First-principles data

Formula & Symmetry & Method & net magnetization [μ_B/atom] \\
\hline
K$_{2}$SnH$_{6}$ & Fm$\bar{3}$m, No. 225 & r2SCAN meta-GGA & 0.00 \\
Sn4AsSe3 & Pm-3m & r²SCAN+rVV10 & 0.00 \\
CaMg$_{2}$(PO$_{4}$)$_{2}$ & P$\bar{3}$, No. 147 & r2SCAN meta-GGA & 0.00 \\
Ba$_{6}$PbO$_{8}$ & Fm$\bar{3}$m, No. 225 & r2SCAN meta-GGA & 0.00 \\